When monoclinic tantalum oxynitride (11-1) covered by chalcopyrite-type zinc tin antimonide (100) is calculated with r2SCAN+rVV10, the work of separation is 0.324 J/m2, the minimum distance across the interface d_min is 2.09 Å and the interface dipole potential step ΔV is 0.0356 eV.
When cubic zirconia(110) covered by cubic pyrochlore calcium pyrotantalate (110) is calculated with r2SCAN+rVV10, the work of separation is 1.65 J/m2, the minimum distance across the interface d_min is 1.97 Å and the interface dipole potential step ΔV is 0.377 eV.
When P63/mmc PtSb(10-11) on Fm-3m PbSe(100) is calculated with r2SCAN+rVV10 (remark: this method failed a lab check: work of separation), the work of separation is 1.00 J/m2.
When F-43m GaP(110) on P4/nmm WO3(001), fit 2 is calculated with r2SCAN+rVV10, the work of separation is 0.579 J/m2, the minimum distance across the interface d_min is 1.61 Å and the interface dipole potential step ΔV is -1.47 eV.
We ran r2SCAN+rVV10 on tetragonal copper gallium diselenide (110) covered by trigonal BaMg2Sb2(0001) and found that its work of separation is 0.688 J/m2, its minimum distance across the interface d_min is 2.50 Å and its interface dipole potential step ΔV is -1.32 eV.
We ran r2SCAN+rVV10 on P4/mmm MnIr(112) on Ibam SiS2(010) (remark: this method failed a lab check: work of separation) and found that its work of separation is 1.32 J/m2.
When K2NiF4-type Ba2ZrS4(001) covered by face-centered cubic silver(111) is calculated with r2SCAN+rVV10 (remark: this method failed a lab check: work of separation), the work of separation is 0.843 J/m2.
We ran r2SCAN+rVV10 on F-43m GaP(100) on Pm-3m SrTiO3(100), fit 2 and found that its work of separation is 1.39 J/m2, its minimum distance across the interface d_min is 1.87 Å and its interface dipole potential step ΔV is 0.341 eV.
We ran r2SCAN+rVV10 on the yttrium fluoride (111)–platinum(111) interface (remark: this method failed a lab check: a work of adhesion's change between two substrates) and found that its work of separation is 0.560 J/m2, its work of adhesion W_ad (at most 2γ_metal) is 0.559 J/m2 and its equilibrium wetting angle θ_eq is 137 degrees.
We ran r2SCAN+rVV10 on the W-terminated tungsten carbide (0001)–CuPd(110) interface and found that its work of separation is 4.51 J/m2, its work of adhesion W_ad (at most 2γ_metal) is 3.90 J/m2, its equilibrium wetting angle θ_eq is 0 degrees and its interfacial distance is 2.21 Å.
When hexagonal molybdenum ditelluride (0001) covered by tetragonal KInTe2(110) is calculated with r2SCAN+rVV10, the work of separation is 0.235 J/m2, the minimum distance across the interface d_min is 3.64 Å and the interface dipole potential step ΔV is -0.600 eV.
We ran r2SCAN+rVV10 on cubic aluminum antimonide (111)B covered by rhombohedral Bi4Te3(10-14) and found that its work of separation is 0.763 J/m2, its minimum distance across the interface d_min is 2.62 Å and its interface dipole potential step ΔV is -0.355 eV.